| Crystal | Symmetry | Method | ħω_ph at 50% of cumulative ρ(77 K) [meV] |
|---|---|---|---|
| YNiIn | P-62m | DFT (r2SCAN) | 13 |
| La2Zn7In | P-4m2 | DFT (r2SCAN) | 9.5 |
| WRu7 | #187 | DFT (r2SCAN) | 22 |
| YNiAl3 | Pnma | DFT (r2SCAN) | 17 |
| Sr3Ag2In4 | #12 | DFT (r2SCAN) | 8.8 |
| CaLaCu4 | #71 | DFT (r2SCAN) | 9.4 |
| CaCu2Si2 | #139 | DFT (r2SCAN) | 14 |
| LaPd2Al3 | P6/mmm | DFT (r2SCAN) | 12 |
| Ti2GeSi3 | C2221 | DFT (r2SCAN) | 23 |
| yttrium dodecaboride (YB12) | #225 | DFT (r2SCAN) | 22 |
| CaIn5O8 | #216 | DFT (r2SCAN) | 14 |
| SrAuSi3 | #107 | DFT (r2SCAN) | 14 |
| Rh6Sn5B2 | #189 | PBEsol+SOC | 14 |
| NaCl-type thorium monophosphide | - | DFT (r2SCAN) | 12 |
| LaRu2Ge2 | #139 | DFT (r2SCAN) | 12 |
| NiAs-type titanium monoarsenide | - | DFT (r2SCAN) | 16 |
| ZrRuSb | #216 | DFT (r2SCAN) | 14 |
| ZrCuSn2 | P4/nmm | DFT (r2SCAN) | 10 |
| Sc4TiN5 | #139 | DFT (r2SCAN) | 18 |
| Er2CdGe2 | #127 | DFT (r2SCAN) | 12 |
| BaZnSn | #194 | PBEsol+SOC | 9.1 |
| Nb7P4 | C2/m | DFT (PBEsol) | 18 |
| ScCuSi | Pnma | DFT (r2SCAN) | 15 |
| Sc5Si3 | #193 | DFT (r2SCAN) | 14 |
| Pt5InAs | #123 | PBEsol+SOC | 9.6 |
| CrB-type strontium monosilicide | #63 | DFT (r2SCAN) | 16 |
| C40 niobium disilicide | - | DFT (r2SCAN) | 23 |
| Cu7Ag | Fm-3m | DFT (r2SCAN) | 15 |
| Zr2Ni7 | #12 | DFT (r2SCAN) | 17 |
| hafnium tin carbide MAX phase | - | PBEsol+SOC | 14 |
| CaNiSi2 | #63 | DFT (r2SCAN) | 14 |
| Nb4CoP | P4/mcc | DFT (r2SCAN) | 18 |